According to r2SCAN on r2SCAN+rVV10 geometries, a Cl atom (bonded to Mo) of intact adsorbed MoCl5 on clean (010) face of orthorhombic NiSi (Pnma, shortest axis b) (adsorption density 0.89 nm⁻²) (remark: the thin slab distorts; the surface is metastable, as it has a lower form; partly dissociated, with a bond stretched by over 18%; at best metastable, as a reacted form is lower; a charge-transfer final state, so the main line may lie higher) has a Cl Bader charge (core-hole state, incl. hole charge) of 0.02 e and an adsorbate's uptake of Bader electrons in response to core ionisation (overstates the charge transfer) of 0.86.
According to r2SCAN on r2SCAN+rVV10 geometries, a Cl atom (in Cl2Si; bonded to Si; one of 2 alike) of the adsorbed product of the step O-Si(nPr)Cl2* + H → O-SiCl2* + C3H8 (earlier: Si(nPr)Cl3 binds at O-H and loses Cl as HCl) on SiO2(101) (α-cristobalite, single SiOH: 4.9 nm⁻²) (adsorption density 0.61 nm⁻²) (remark: the product may have lower forms) has a Bader charge on Cl in the ground state of -0.72 e, a Cl Bader charge (core-hole state, incl. hole charge) of 0.02 e, an adsorbate's uptake of Bader electrons in response to core ionisation (overstates the charge transfer) of 0.12 and a max–min spread in initial-state Cl 2p3/2 chemical shifts among like atoms of 0.14 eV.
According to r2SCAN on r2SCAN+rVV10 geometries, a Cl atom (bonded to Al; accepting an H bond from N; one of 2 alike) of intact adsorbed AlMeCl2 on Si3N4(0001) (β phase, NH2: 6.0 nm⁻², NH: 6.0 nm⁻²) (adsorption density 0.67 nm⁻²) has a Bader charge on Cl in the ground state of -0.83 e, a Cl Bader charge (core-hole state, incl. hole charge) of 0.00 e, an adsorbate's uptake of Bader electrons in response to core ionisation (overstates the charge transfer) of 0.09 and a max–min spread in initial-state Cl 2p3/2 chemical shifts among like atoms of 0.06 eV.
According to r2SCAN on r2SCAN+rVV10 geometries, a Cl atom (in ClGa; bonded to Ga) of reacted GaCl3 (split into ClGa (on Ru) and 2 × Cl (on Al and Ru)) on clean RuAl(110) slab (adsorption density 1.00 nm⁻²) (remark: other products may be lower) has a Bader charge on Cl in the ground state of -0.55 e.